Computed values

* anatase TiO₂ (I4₁/amd, #141), Sc-on-Ti substitution, overall spin moment 1 μB when the defect charge is 0, 0 μB when it is -1: r²SCAN (remark: the same atoms are lower as another defect; from an extrapolated curve; such barriers missed their lab check, and real ones can be far lower) electron capture barrier from Marcus theory (initial charge state 0) 0.59 eV
* cubic ZnSe, Sn-on-Zn substitution, overall spin moment 1 μB when the defect charge is +1, 0 μB when it is 0: DD-r2SCAN (remark: such barriers missed their lab check, and real ones can be far lower) electron capture barrier from Marcus theory (initial charge state +1) 0.30 eV, Eb,p (classical, CC diagram, q = 0 before capture) 1.29 eV, Marcus barrier height for hole trapping at the defect with charge 0 0.88 eV
* beta-Si₃N₄ (P6₃/m, #176), Ge-on-Si substitution next to a P-on-Si substitution, overall spin moment 0 μB when the defect charge is +1, 1 μB when it is 0: HISS (remark: one charge is never the lowest (negative U); the carrier changes its orbital on the way; such barriers missed their lab check, and real ones can be far lower) electron capture barrier from Marcus theory (initial charge state +1) 0.00 eV
* tetragonal SrTiO₃ (I4/mcm, #140), Cd-on-Ti substitution, μ_tot(q = +1) = 1 μB, μ_tot(q = 0) = 0 μB, q = 0 in a metastable atomic configuration: DD-r2SCAN (remark: depends on the cell's size; may include a distortion of the host itself; from an extrapolated curve; such barriers missed their lab check, and real ones can be far lower) electron capture barrier from Marcus theory (initial charge state +1) 0.47 eV, Eb,p (classical, CC diagram, q = 0 before capture) 0.08 eV, Marcus barrier height for hole trapping at the defect with charge 0 0.10 eV